Q: What does HSE06 give for In on Hf's site near the interface of amorphous HfO2 on amorphous InGaZnO4 (0.4 Å into the amorphous HfO2 from interface 1, at a site bonded to 6 O) (remark: one site in one model)?
A: The total spin magnetic moment (q = +1) is 0.00 μ_B, the shortest bond distance from the In atom, to a neighbouring O, charge state +1 is 1.980 Å and the IAO-based partial atomic charge on In at total charge +1 is 1.14 e.

Q: What does HSE06 give for Se_O in zircon-type ZrSiO4 (remark: an unsure finite-size correction; the host's gap may be too narrow)?
A: The (+6/+4) charge transition level above the VBM is 1.18 eV and the (+6/+4) charge transition level below the CBM is 5.28 eV.

Q: What does r²SCAN+rVV10 on rev-vdW-DF2 geometries give for an ordered monolayer of the thiol C10H5F17S (R-SH → RS* + ½ H2, R = 1H,1H,2H,2H-perfluorodecyl) on clean Pd(111) (remark: not checked against measurements; r2SCAN+rVV10's magnetism here may be an artefact; a small difference, which magnifies errors)?
A: The incremental reaction energy per added molecule (2.54 → 3.05 nm⁻², negative if exothermic) is -2.5 eV and the incremental reaction energy per added molecule (3.05 → 3.81 nm⁻², negative if exothermic) is -2.0 eV.

Q: What does r2SCAN give for cadmium sulfide (P6_3mc) (wurtzite, (0001)[1-100] shear, all other stress components relaxed) (remark: this method missed its lab check)?
A: The theoretical shear strength at the first true-stress peak is 2.73 GPa and the theoretical shear strength normalised by the shear modulus is 0.184.

Q: What does LDA on r²SCAN+rVV10 geometries give for a free-standing (101) film of 8 cation layers cut from polar orthorhombic (Pca21) ZrO2 (polar axis c, with 1 H2O taken up on each face and 1 × (H⁺ taken off on the positive face and H⁺ added on the negative face) per 37 Å² cell) (remark: not checked against measurements; the bare film is only metastable)?
A: The ΔE per cell for H2O uptake by the bare film (ΔE < 0 is favorable) is -5.251 eV.

Q: What does r2SCAN give for B_Si-K_i in alpha-quartz silica (P3_221) (charge 0, atom: K with 7 O at 2.41 to 3.12 Å, 1 B at 2.81 Å and 2 Si at 2.95 to 2.99 Å, part of the defect)?
A: The ground-state Bader charge of K is 0.84 e.

Task: estimate the LAK on r²SCAN geometries result for a Ga atom (bonded to 4 O; 2.87 Å from the defect) at interstitial H (charge +1; as a hydroxyl; nearest metals Ga at 2.4 Å, In at 2.6 Å, Zn at 2.7 Å, Ga at 2.9 Å and Zn at 3.4 Å) in amorphous InGaZnO4 of low density (5.24 g/cm³) (remark: such values missed their lab check; a learned potential made the glass).
Answer: C_Q(⁷¹Ga) -18.7 MHz

Task: estimate the r²SCAN ΔSCF on r²SCAN+rVV10 geometries result for a C atom (bonded to O and 2 C, and to Ta of the surface; one of 2 alike) of intact adsorbed hexafluoroacetylacetone (enol) on clean Ta(110) (θ = 0.81 nm⁻²) (remark: its lab check passed, but had no case like this).
Answer: EB(C 1s) (EF = 0, calibrated to one experimental line) 285.88 eV

Q: What does LAK on r²SCAN geometries give for β-Ga2O3 (C2/m) with As on 8.33% of the Ga sites (3.2×10²¹ cm⁻³) (periodic array of neutral dopants, site beside 6 O, at the undoped r2SCAN lattice, site symmetry m, no spin-orbit coupling) (remark: not checked against measurements)?
A: The relative conduction band velocity at EF assuming one electron per dopant (doped over undoped, with the dopant-array band-folding correction) is 0.94, the spectral weight of the unfolded conduction band at the hypothetical EF for n = N_dopant is 79 %, the contribution of arsenic orbitals to the conduction band at the hypothetical Fermi surface for one electron per dopant is 4.4 % and the replaced-atom character of the undoped conduction band at the energy corresponding to a filling of one electron per dopant is 4.0 %.

Task: estimate the r2SCAN result for a Ga atom (bonded to 4 O; 3.57 Å from the defect) at an O vacancy holding one H (charge +1; as H on metal; the missing O was bonded to 2 Ga and 1 Zn; nearest metals Ga at 1.8 Å, Ga at 2.7 Å, Zn at 3.0 Å, Zn at 3.5 Å and Ga at 3.6 Å) in amorphous ternary oxide containing gallium and zinc in a mole ratio of 1 to 1 (remark: such values missed their lab check; a learned potential made the glass).
Answer: C_Q(⁷¹Ga) 13.3 MHz and EFG asymmetry parameter η 0.60

Q: What does r²SCAN molecular dynamics give for the recoil ejection of HfCl from the surface of HCl-modified a-HfO2 (0.8 HCl per nm² added to the bare surface) (single trajectory, 25.37 eV kick to the whole HfCl group along the outward normal (5 Hf-O surface bonds, Hf 2.21 Å below the topmost atom), 1.19 nm² cell at 0 K, fragment taken as the kicked atoms with the ligands they carried, less any lost on the way) (remark: may be off, as the trajectory didn't conserve energy well; a learned potential made the glass)?
A: The magnetization inside the outgoing fragment's atomic spheres at 98.8 fs is 0.00 μ_B, the magnetization inside the outgoing fragment's atomic spheres at 118.3 fs is 0.00 μ_B, the magnetization inside the outgoing fragment's atomic spheres at 140.8 fs is 0.00 μ_B, the magnetization inside the outgoing fragment's atomic spheres at 163.3 fs is 0.00 μ_B, the magnetization inside the outgoing fragment's atomic spheres at 188.8 fs is 0.00 μ_B and the magnetization inside the outgoing fragment's atomic spheres at 214.3 fs is 0.00 μ_B.

Task: estimate the HISS result for an O vacancy near the interface of HfO2 on Ga-terminated GaAs(001) (2.3 Å into the amorphous HfO2 from interface 2, the lower cation-terminated (001) face of GaAs against HfO2, at a site bonded to 3 Hf) (remark: one site in one model; one charge is only metastable; the defect moves or rebonds away from this site; a charge may be bound only by the small cell; the same calculation in HSE06 missed its lab check).
Answer: +1/0 CTL relative to the GaAs VBM 2.45 eV

Q: What does optB86b-vdW on r²SCAN geometries give for Zn migration by the interstitial mechanism in Ta2C (P-3m1) (remark: not checked against measurements)?
A: The activation energy for migration within the (001) plane is 3.57 eV, the upper bound on the migration barrier for three-dimensional diffusion is 4.29 eV and the transition-state solution energy of Zn, highest saddle, vs. elemental bulk Zn is 8.18 eV.

Q: What does r2SCAN give for dissolved K in Ni2Al3 (P-3m1) (rich limits set by the pure elements or spontaneous vacancies, ignoring other compounds) (remark: this method missed its lab check; this route is in doubt)?
A: The equilibrium activation energy for diffusion by the Ni vacancy mechanism, relative to its most stable site (Ni-rich limit) is 5.07 eV, the activation energy for Al-vacancy-mediated diffusion at equilibrium under Ni-rich conditions, referenced to the most stable site is 2.19 eV, the activation energy for Ni-vacancy-mediated diffusion at equilibrium under Al-rich conditions, referenced to the most stable site is 1.16 eV and the equilibrium activation energy for diffusion by the Al vacancy mechanism, relative to its most stable site (Al-rich limit) is 3.61 eV.

Q: What does r²SCAN+rVV10 give for the removal of one surface atom as TiF4(g) on rearranged form of bare C54-TiSi2(001), after adsorbing 15.3 F per nm² (1.57 nm² cell) (remark: not checked against measurements; a rebuilt layer, which a real surface needn't reach; an upper bound)?
A: The E_rem, lowest value among the sites found, any ligands sourced from the surface is 4.47 eV.

Task: estimate the PW6B95-D3(BJ)//ωB97X-D3(BJ) result for the gas-phase abstraction Ti(N(CH3)2)2Cl2 + SiH3 → Ti(N(CH3)2)2Cl + SiH3Cl (remark: the same calculation in ωB97M-V missed its lab check on transition metals' reaction enthalpies).
Answer: ΔH_rxn at 298 K -24.4 kJ/mol